Computed values

Mg2TeS (P4/mmm) was studied in TPSS, where its average volume per atom equals 22 Å^3/atom.

Within PET-OMAD-S (machine-learned potential), orthorhombic Cd2HgSTe2 (Imm2) is found to have an average volume per atom of 31 Å^3/atom.

monoclinic IrPt2NiSi4 (Pm) was studied in PBEsol, where its average volume per atom equals 14 Å^3/atom.

ilmenite MgSnO3 was studied in r2SCAN, where its average volume per atom equals 11 Å^3/atom.